Computed values

Cu<sub>2</sub>TiTe<sub>3</sub> (C2/m), I substitutional on Te (ITe), site 4i at 0.09 0 0.83; r²SCAN with HSE06 band edges; number of singly occupied orbitals in the +1 charge state 0.00; number of singly occupied orbitals in the 0 charge state 1